An O atom (bonded to 2 In and 1 Ga; 3.13 Å from the defect) at an O vacancy holding one H (charge -1; as H on metal; the missing O was bonded to 2 In and 1 Ga; nearest metals Ga at 1.5 Å, In at 1.8 Å, In at 2.3 Å, Zn at 3.1 Å and Zn at 3.2 Å) in amorphous InGaZnO4 (cooled at 3 K/ps) was studied in r²SCAN (remark: not checked against measurements; a learned potential made the glass; it may ionize in a larger cell; metals trap two of the electrons, and in HSE06 such forms are almost never as stable as charge +1; without the cell's charged background, about 0.2 eV higher per unit of positive charge; with the core hole its sign may differ), where its initial-state O 1s core-level binding energy shift relative to the O average in the defect-free film equals -0.14 eV and its initial-state chemical shift of the O 1s XPS binding energy from the same atom's defect-free value equals -0.14 eV.
Within r²SCAN, an O atom (bonded to 3 In; 3.29 Å from the defect) at an O vacancy holding one H (charge +1; as H on metal; the missing O was bonded to 2 In, 1 Ga and 1 Zn; nearest metals Ga at 1.8 Å, In at 2.1 Å, Zn at 2.5 Å, In at 2.5 Å and In at 3.6 Å) in amorphous In-Ga-Zn oxide (In:Ga:Zn = 2:3:1) (remark: not checked against measurements; a learned potential made the glass; without the cell's charged background, about 0.2 eV higher per unit of positive charge; with the core hole its sign may differ) is found to have an initial-state O 1s core-level binding energy shift relative to the O average in the defect-free film of -0.62 eV and an initial-state chemical shift of the O 1s XPS binding energy from the same atom's defect-free value of 0.12 eV.
Within r²SCAN, an O atom (bonded to 2 Ga and 1 Zn; 3.30 Å from the defect) at an O vacancy holding one H (charge +1; as H on metal; the missing O was bonded to 1 In, 1 Ga and 2 Zn; nearest metals Ga at 1.9 Å, Zn at 2.0 Å, In at 2.5 Å, Zn at 2.6 Å and Zn at 3.3 Å) in amorphous In-Ga-Zn-O (In:Ga:Zn = 1:1:4) (remark: not checked against measurements; a learned potential made the glass; without the cell's charged background, about 0.2 eV higher per unit of positive charge; with the core hole its sign may differ) is found to have an initial-state O 1s core-level binding energy shift relative to the O average in the defect-free film of 0.21 eV and an initial-state chemical shift of the O 1s XPS binding energy from the same atom's defect-free value of 0.12 eV.
An O atom (bonded to 2 In and 1 Ga; 3.74 Å from the defect) at interstitial H (charge -1; as H on metal; nearest metals Zn at 1.8 Å, In at 1.9 Å, In at 2.8 Å, Zn at 3.1 Å and Ga at 3.3 Å) in amorphous In-Ga-Zn-O (In:Ga:Zn = 3:1:2) was studied in r²SCAN (remark: not checked against measurements; a learned potential made the glass; usually not the lowest form at this charge; without the cell's charged background, about 0.2 eV higher per unit of positive charge; with the core hole its sign may differ), where its initial-state O 1s core-level binding energy shift relative to the O average in the defect-free film equals -0.32 eV and its initial-state chemical shift of the O 1s XPS binding energy from the same atom's defect-free value equals -0.10 eV.